formula; space group; case; functional; remark; net spin moment of the cell [μB]; largest spin moment on one atom [μB]
triclinic KIO3; -; Si substituting for I (site 4 of 4), dopant: Si, 12.5%; DFT (PBE); doubtful: the moment doesn't fit the electron count, so bands are partly filled on this k-mesh; 0.750; 0.124
Mo3S5Se; Cm; Cl substituting for S (site 3 of 5), 20% Cl; PBE+D3(BJ); doubtful; 0.265; 0.192
ordered Ga0.5Al0.5N; Pmn21; C substituting for N (next to 3 Al and 1 Ga), substituted fraction x = 1/16; DFT (PBEsol); -; 0.999; 0.269
TiSiC2; P3m1; neutral C vacancy (next to 3 Si and 1 Ti), supercell size: 36 atoms; DFT (LDA); -; 0.000; 0.000